DFT results

Formula	Symmetry	Case	Method	Remark	Result
Cd3Mg2Se5	I-4m2, #119	-	DFT (r2SCAN)	-	lattice constant a 4.292 Å; lattice constant c 30.15 Å; density 4.668 g/cm³; mean distance to the nearest neighbour 2.606 Å
Zr2Ti2N	P4/mmm, #123	-	optB86b-vdW	-	density of states within about 0.4 eV of the Fermi level 0.983 states/eV per atom
HRhTe2	Pmn2_1, #31	-	HSE06+D3(BJ)	-	formation energy -0.26 eV/atom
Pb5SrTe6	C2/m, #12	-	PET-MAD-S 1.6 (machine-learned potential)	-	volume 35.5 Å³/atom
KGeO6I	P312, #149	+2.4% uniaxial strain along [1-100], other dimensions held	optB88-vdW	-	energy relative to the unstrained cell 4.498 meV/atom; uniaxial stress, positive in tension 3.792 GPa
BiGaSe4	Cmmm, #65	-	PBEsol+D3(BJ)	-	density of states within about 0.2 eV of the Fermi level 0.732 states/eV per atom
Zn2CdMg2O5	R-3m, #166	-	DD-r2SCANH	-	theoretical smallest direct gap 4.042 eV
RbCsHCl	R3m, #160	+1.6% biaxial strain in the (0001) plane, other dimensions held	MS-PBEl	-	energy relative to the unstrained cell 1.130 meV/atom; mean in-plane stress, positive in tension 0.332 GPa
WBaS4	I4_1/a, #88	-	PET-MAD-S 1.6 (machine-learned potential)	-	lowest optical phonon at the zone centre (negative if imaginary) 27.76 cm⁻¹
La6AsP3Se2	C2, #5	+0.8% biaxial strain in the (100) plane	DFT (r2SCAN)	-	theoretical band gap 0.00 eV
GaAuPdHf	F-43m, #216	-	HISS	-	density of states within about 0.2 eV of the Fermi level 0.279 states/eV per atom; mean Fermi velocity 8.320 10⁵ m/s
Al3Ga2P2Sb3	R3m, #160	-	r2SCAN+SOC	doubtful: it includes the strain energy of another functional's geometry	formation energy -0.34 eV/atom
InTa3	Cmmm, #65	-	MS-PBEl	-	density of states within about 0.2 eV of the Fermi level 0.902 states/eV per atom; mean Fermi velocity 3.986 10⁵ m/s
PtAuAg2	P4mm	-	RPA@r2SCAN	-	formation energy 0.01 eV/atom
B3As2Sb	Imm2	-1.5% uniaxial strain along [010]	DFT (PBEsol)	-	theoretical band gap 0.78 eV
GaLuCsF7	Amm2, #38	-	hybrid DFT (HSE06)	-	theoretical band gap 6.92 eV
Ba2CN2Br2	C2/m, #12	-	DFT (PBEsol)	-	elastic Debye temperature 180.4 K
HfTi3O8	Pm	-	r2SCAN50	-	theoretical smallest direct gap 8.408 eV
SrN3Cl	P2_1/m, #11	-	vdW-DF-cx	-	formation energy -1.30 eV/atom
InZnLaMg	F-43m, #216	-	DFT (r2SCAN)	-	density 5.814 g/cm³; mean distance to the nearest neighbour 3.170 Å; lattice constant a 7.321 Å; mean distance from the Mg site to its 8 nearest neighbours 3.170 Å
antiperovskite Sc3InN	Pm-3m	-1.2% uniaxial strain along [110]	optB88-vdW	-	density of states within about 0.2 eV of the Fermi level 0.482 states/eV per atom; energy relative to the unstrained cell 1.686 meV/atom; uniaxial stress, positive in tension -2.478 GPa
V2HfC	Cmmm, #65	-	DFT (LDA)	-	volume 12.9 Å³/atom
ZrSc3	I4/mmm, #139	-	r2SCAN+SOC	-	density of states within about 0.4 eV of the Fermi level 1.481 states/eV per atom
Al2Se5	I4/m, #87	-	DFT (PBEsol)	-	mean electronic relative permittivity 10.21; long-wavelength refractive index (mean over directions) 3.195
Ca4As2ClI	R-3m	-	DFT (r2SCAN)	without LO-TO splitting	highest zone-center phonon 240 cm-1
Au4MnTi	C2/m, #12	-	DFT (PBEsol)	-	bulk modulus 160 GPa
SnIn4	C2/m, #12	-1.5% biaxial strain in the (001) plane	PET-OMat-S (machine-learned potential)	-	energy relative to the unstrained cell 1.912 meV/atom; mean in-plane stress, positive in tension -0.760 GPa
Ca3SrS4	P4/mmm, #123	-	DFT (PBEsol)	-	formation energy -2.18 eV/atom
Ti2BN	Cmcm	+0.75% shear strain between [100] and [010]	DFT (r2SCAN)	-	density of states within about 0.2 eV of the Fermi level 0.352 states/eV per atom; energy relative to the unstrained cell 0.246 meV/atom; shear stress 1.074 GPa
SnAg2MgS4	I-4, #82	-	PET-OMat-S (machine-learned potential)	-	bulk modulus 51 GPa
ZnPtSc	Cmcm, #63	-	hybrid DFT (HSE06)	-	volume 17.3 Å³/atom
Nd2PSb	P4/mmm, #123	-	MACE-MPA-0 (machine-learned potential)	not the ground state	elastic constant C44 32.35 GPa; Poisson's ratio (Hill average) 0.215; longitudinal speed of sound in a polycrystal 4.393 km/s; transverse speed of sound in a polycrystal 2.648 km/s; elastic Debye temperature 282.8 K